Simulation summary

With r²SCAN on HSE06 geometries, we obtain for a fluorine–lanthanum defect pair (F_O–La_Al) in α-alumina (R-3c) (charge 0, spin 1/2, about C1 symmetry, nucleus: F with 1 Al at 1.75 Å and 1 La at 2.22 Å, part of the defect, 2.72 Å from the atom with the most spin) (remark: this charge is never the stable one; in a test radical the isotropic part was over 25% off the all-electron value) a ¹⁹F isotropic hyperfine interaction A_iso of 572 MHz and an anisotropic hf coupling A_aniso of ¹⁹F (A∥ = A_iso + 2A_aniso) of 107 MHz.